1. SrCaZr2O6 (P4/mmm): MACE-MPA-0 (machine-learned potential) (remark: without LO-TO splitting) top zone-centre optical mode 798 cm^-1
2. CuRuRhNi (F-43m): PET-OMat-S (machine-learned potential) (remark: without LO-TO splitting) top zone-centre optical mode 215 cm^-1
3. SnSe (P4/nmm): rev-vdW-DF2 (remark: without LO-TO splitting) top zone-centre optical mode 126 cm^-1
4. perovskite YGaO3 (Pnma): MACE-MPA-0 (machine-learned potential) (remark: without LO-TO splitting) top zone-centre optical mode 637 cm^-1